r2SCAN with HSE06 band edges run on cubic zinc(II) selenide, Ti_i (remark: a lower state may be missing; such peaks were too low in GaN) finished: peak photon energy emitted if hole capture by the +1 charge state is radiative = 1.14 eV